- VCo (space group Fd-3m), (211) surface: r2SCAN work function 3.78 eV
- eta carbide (Fe2C), (120) surface plane: r2SCAN+rVV10 work function 4.86 eV
- La3Mg7Tl4 (space group C2/m), (001) surface: r2SCAN work function 3.54 eV
- BaBi3 (space group Pm-3m), (100) surface: r2SCAN+rVV10 work function 4.09 eV
- inverse Heusler Fe2CoSi (space group F-43m), (210) surface: r2SCAN work function 4.34 eV
- PtZnGe (112) (space group Pnma): r2SCAN work function 4.56 eV
- orthorhombic TiNiSi (112) (space group Pnma), ISPIN = 1: r2SCAN work function 4.48 eV
- ScNb4C4 (space group C2/m), (001) surface: r2SCAN work function 3.34 eV
- Hf5CuPb3 (10-10) (space group P63/mcm): r2SCAN work function 4.33 eV
- Hf2Ta2Al3 (10-12) (space group P6/mmm): r2SCAN work function 4.09 eV
- V5Si3 (space group I4/mcm), (101) surface: r2SCAN work function 4.30 eV
- Pd8In2As (112) (space group P4/mmm): r2SCAN work function 4.69 eV
- CoBe2 (010) (space group Cmcm), ISPIN = 1: r2SCAN work function 5.00 eV
- MnCo2Al4 (space group P4/mmm), (112) surface: r2SCAN work function 4.58 eV
- A15 Ta3Sb (221): r2SCAN work function 3.88 eV
- TaCo2Al5 (116) (space group I4/mmm), ISPIN = 1: r2SCAN work function 4.40 eV
- Hf2GaN (10-10) (space group P63/mmc): r2SCAN+rVV10 work function 3.77 eV
- Mn4Fe2Ga3 (11-20) (space group P-3m1): r2SCAN work function 4.47 eV
- Ni3PdSi4 (space group P21/m), (016) surface, no spin: r2SCAN work function 4.69 eV
- BaPd5P3 (112) (space group Cmcm): r2SCAN work function 4.01 eV
- KBaGa (010) (space group Cmcm): r2SCAN work function 2.20 eV
- ErNi4P2 (201) (space group P42/mnm), ISPIN = 1: r2SCAN work function 4.19 eV
- ScTi2N2 (001) (space group Immm): r2SCAN work function 2.52 eV
- MnRhZn6 (111) (space group P4/mmm): r2SCAN work function 4.34 eV